Calculated properties

| formula | symmetry | theory | V/N [Å³ per atom] |
|---|---|---|---|
| InSbSe3 | Pnma | r2SCAN+rVV10 | 27.1 |